Computed values

## Pb3MgSe4 (P4/mmm, No. 123)
PBEsol results
remark: without LO-TO splitting
highest phonon wavenumber at q = 0 (without LO–TO splitting): 217 cm^-1

## TiVN (P3m1, No. 156)
MACE-MPA-0 (machine-learned potential) results
remark: without LO-TO splitting
highest phonon wavenumber at q = 0 (without LO–TO splitting): 433 cm^-1